First-principles data

With DFT-PBEsol, we obtain for SrPb2SnTe3S (Pm, #6) (under uniaxial strain of +2% in the [100] direction, other dimensions fixed) (remark: doubtful) a directionally averaged hole effective mass (harmonic mean) of 0.135 m_e.